InGaZnO4 (amorphous, low density, 5.24 g/cm³), Zn atom (neighbours O at 1.89, 1.97, 1.97 and 2.05 Å; nearest metal Zn at 2.77 Å), defect-free, quenched sample 1 by r2SCAN (remark: not checked against measurements; a learned potential made the glass) => Zn 1s binding energy shift in the initial-state approximation, relative to the Zn mean in the pristine film 0.09 eV